Simulation summary

Formula & System & Theory & Remark & Adsorption energy of the intact molecule, negative when bound [eV] \\
\hline
a-HfO$_2$ (6.7 OH/nm²) & tetrakis(dimethylamido)hafnium adsorbed on a full inhibitor layer of butanoic acid (bound by nPrCOOH + OH* → C4H7O2* + H2O; 5.0 per nm²), less one molecule per cell,, 1.19 nm² cell & HSE06-D3(BJ)//r2SCAN+rVV10 & not checked against measurements; one patch of a glass that a learned potential made & -0.90 \\
a-SiO$_2$ (4.1 OH/nm²) & bis(ethylcyclopentadienyl)ruthenium adsorbed on a full inhibitor layer of (dimethylamino)dimethyl(octyl)silane (bound by SiMe2(nOct)(NMe2) + H* → SiC10H23* + C2H7N; 2.8 per nm²), 1.45 nm² cell & optB88-vdW//r2SCAN+rVV10 & not checked against measurements; one patch of a glass that a learned potential made; the slab has a lower form & -1.43 \\
bare TiN(100) & RuO4 adsorbed on a full inhibitor layer of methanesulfonic acid (bound by MeSO3H → CH3SO3* + ½ H2; 5.6 per nm²), less one molecule per cell,, 1.78 nm² cell & optB88-vdW//r2SCAN+rVV10 & not checked against measurements & -4.09 \\
bare Cu(111) & trichloro(cyclopentadienyl)hafnium adsorbed on a full inhibitor layer of acetic acid (bound by AcOH → C2H3O2* + ½ H2; 6.7 per nm²), 1.48 nm² cell & r2SCAN+rVV10 & not checked against measurements & -0.43 \\
clean W(110) & MoCl5 adsorbed on a full inhibitor layer of (dimethylamino)dimethyl(3,3,3-trifluoropropyl)silane (bound by SiMe2(C2H4CF3)(NMe2) → SiC6H13NF3* + CH3*; 1.3 per nm²), 1.48 nm² cell & rev-vdW-DF2//r2SCAN+rVV10 & not checked against measurements; the inhibitors move aside, over an unknown barrier & -5.37 \\